crystal, case, functional, remark, result
(0001) face of ruthenium with 25% of its hcp hollows filled by oxygen in a 2×2 superstructure, "C atom (bonded to 3 H and N; one of 6 alike) of intact adsorbed SiH(NMe2)3, surface coverage 0.99 nm⁻²", PBEsol ΔSCF on r2SCAN+rVV10 geometries, "not checked against measurements; at best metastable, as a reacted form is lower; the hole is probably overscreened in this small cell", C 1s binding energy shift with respect to C bound to 3 H and one N in gaseous tris(dimethylamino)silane after addition of the adsorbate-free substrate's work function 0.31 eV
low quartz (SiO2), "Ga on the Si site paired with C on the Si site (Ga_Si–C_Si), charge -1, atom: C with 4 O at 1.33 to 1.43 Å, part of the defect", HSE06 ΔSCF on r2SCAN geometries, such values missed their lab check, C 1s core-level shift with respect to C_Si in the 0 charge state -1.55 eV